Computed values

| Crystal | Case | Functional | Remark | Result |
|---|---|---|---|---|
| the gas-phase reaction InMe2(Me-amd) → InMe2 + Me-amd | Me-amd: N,N'-dimethylacetamidinato | a collision-limit estimate on ωB97M-V//PBE0-D3(BJ) | not checked against measurements | log10 of the upper limit to the high-pressure-limit rate constant (s⁻¹) at 200 °C -19.2; log10 of the upper limit to the high-pressure-limit rate constant (s⁻¹) at 300 °C -12.4; log10 of the upper limit to the high-pressure-limit rate constant (s⁻¹) at 400 °C -7.5 |
| gas-phase reaction WO2I2 + H2 → WO2HI + HI | - | r2SCAN-D4//PBE0-D3(BJ) | not checked against measurements | enthalpy of reaction at 298 K 128.2 kJ mol⁻¹ |